rev-vdW-DF2 predicts that pyrochroite H2MnO2 [P-3m1] (remark: not the ground state) has a D_calc of 3.343 g/cc, a nearest-neighbor distance averaged over all atoms of 1.223 angstrom, a unit-cell edge length a of 3.324 angstrom, a lattice parameter c of 4.617 angstrom and an average distance from the Mn site to its 6 nearest neighbors of 2.198 angstrom. Experimentally, H2MnO2 (P-3m1) has a density of 3.258 g/cm³ and a = 3.34 Å (brucite type).

DFT-PBEsol predicts that Ca2ZrSnO6 [R3m] has a D_calc of 4.702 g/cc, a nearest-neighbor distance averaged over all atoms of 2.091 angstrom, a unit-cell edge length a of 5.720 angstrom, a lattice parameter c of 14.44 angstrom and an average distance from the Ca site to its 3 nearest neighbors of 2.402 angstrom.

DFT-PBE predicts that GaAs [P63/mmc] has a D_calc of 6.046 g/cc, a nearest-neighbor distance averaged over all atoms of 2.709 angstrom, a unit-cell edge length a of 3.774 angstrom, a lattice parameter c of 6.441 angstrom and a shortest Ga–X distance (X any atom) of 2.709 angstrom. In the lab, GaAs (cubic, F-43m) shows a density of 5.31 g/cm³ (298 K).

DFT-PBEsol predicts that rock-salt HgTe has a D_calc of 10.08 g/cc, a nearest-neighbor distance averaged over all atoms of 3.001 angstrom, a unit-cell edge length a of 6.002 angstrom and an average distance from the Hg site to its 6 nearest neighbors of 3.001 angstrom. When HgTe (sphalerite, F-43m) is measured, the density is 8.0855 g/cm³ (298 K, X-ray density).

DFT-PBE predicts that Ag2MgS4Si [No. 31] has a D_calc of 3.722 g/cc, a nearest-neighbor distance averaged over all atoms of 2.284 angstrom, a unit-cell edge length a of 7.652 angstrom, a cell parameter along the b axis of 7.032 angstrom, a lattice parameter c of 6.573 angstrom and an average distance from the Ag site to its 4 nearest neighbors of 2.568 angstrom.

DFT-PBE gives Cl3Cs2Ge2I3 [No. 115] a D_calc of 3.958 g/cc, a nearest-neighbor distance averaged over all atoms of 3.034 angstrom, a unit-cell edge length a of 5.755 angstrom, a lattice parameter c of 11.38 angstrom and an average distance from the Ge site to its 6 nearest neighbors of 2.868 angstrom.

DFT-r2SCAN predicts that GeSn7 [P-43m] (+0.8% uniaxial strain along [110]) has a D_calc of 5.547 g/cc, a nearest-neighbor distance averaged over all atoms of 2.753 angstrom, a shortest Ge–X distance (X in the first shell) of 2.704 angstrom, a distance from germanium to the furthest atom in its first coordination sphere of 2.711 angstrom and a mean strain normal to the load axis of -0.202 %.

DFT-PBE gives AlAs2Ga [No. 156] a D_calc of 4.326 g/cc, a nearest-neighbor distance averaged over all atoms of 2.483 angstrom, a unit-cell edge length a of 4.050 angstrom, a lattice parameter c of 6.662 angstrom and an average distance from the As site to its 4 nearest neighbors of 2.486 angstrom.